monoclinic Y$_{2}$ZnPtO$_{6}$ in C2/m, #12 / DFT-LDA (remark: doubtful: it includes the strain energy of another functional's geometry) / formation energy per atom: -2.54 eV per atom
tetragonal AgScSe$_{2}$ in P4$_{2}$/m, #84 / SevenNet-0 (machine-learned potential) / single-crystal elastic constant C11: 11.48 GPa / single-crystal elastic constant C12: 1.55 GPa / single-crystal elastic constant C13: 4.18 GPa / single-crystal elastic constant C33: 44.46 GPa / single-crystal elastic constant C44: 1.67 GPa
tetragonal Fe$_{4}$IrPd$_{3}$ in P4/mmm, #123 / HSE06 hybrid DFT (remark: doubtful: it includes the strain energy of another functional's geometry) / formation energy per atom: -0.32 eV per atom
monoclinic Cd$_{3}$Zn$_{3}$S$_{4}$Se$_{2}$ in C2/m, #12, on the lattice of Cd3Sn3S4Se2 / HSE06 hybrid DFT / calculated minimum direct band gap: 1.259 eV
triclinic C$_{14}$H$_{22}$CuN$_{4}$ in P$\bar{1}$, #2, at 1 GPa / HSE06+D3(BJ) (remark: doubtful: the cell isn't fully relaxed) / magnetic moment: 0.02 μB per atom
K3AlP2 in C2/c / DD-RSH-CAM / calculated minimum direct band gap: 2.689 eV
monoclinic NiIr$_{2}$Se$_{4}$ in C2/m, #12 / PBEsol+DMFT / highest long-lived on-site d-electron moment in the paramagnetic (PM) phase: 0.452 μ_B / largest instantaneous d-shell magnetic moment: 1.047 μ_B / quasiparticle mass renormalization: 1.649
orthorhombic Hf$_{3}$Ir$_{5}$ in Pbam, #55 / vdW-DF-cx (remark: doubtful: the average over energy may be far from the value at the Fermi level itself, and can even change the other way) / N(E) within ~0.4 eV of E$_{F}$: 0.431 states/eV per atom
tetragonal Sn$_{2}$TiO$_{4}$ in P4$_{2}$/mbc, #135, +3% uniaxial strain along [110] / DFT (PBEsol) / effective mass of electrons: 1.14 m₀
triclinic Pb$_{4}$Cd$_{2}$O$_{4}$BrCl$_{3}$ in P1, #1, -0.75% biaxial strain in the (010) plane / r²SCAN+rVV10 / atomic volume: 21.6 Å³ per atom
InAsS2 in C2/m / r2SCAN meta-GGA / formation energy per atom: -0.46 eV per atom
tetragonal Ni$_{2}$AgCu$_{2}$ in I4mm, #107 / DFT (PBEsol) / calculated density: 9.727 g/cm^3 / mean nearest-neighbour (NN) spacing: 2.476 Å / lattice parameter a: 2.620 Å / lattice constant c: 17.52 Å / average nearest-neighbor distance at the 12-coordinate Ni site: 2.533 Å
tetragonal BaMoS$_{4}$ in I4$_{1}$/a, #88, +0.8% biaxial strain in the (001) plane / r2SCAN meta-GGA / strain energy E$_{s}$: 0.470 meV per atom / average in-plane stress (tensile positive): 0.372 GPa
CrSiO3 in Pmma, magnetic ordering: UUD / optB86b-vdW+U / calculated energy gap: 2.30 eV
hexagonal ZrIrSi in P$\bar{6}$2m, #189 / DFT (PBEsol) / atomic volume: 15.7 Å³ per atom
cubic TiIrCoPt in F$\bar{4}$3m, #216 / r²SCAN+rVV10 / N(E) within ~0.2 eV of E$_{F}$: 0.882 states/eV per atom / Fermi velocity averaged over the Fermi surface: 2.774 10⁵ m/s / spin polarization around the Fermi energy: -57.04 % / highest spin magnetic moment among all atomic sites: 1.882 μ_B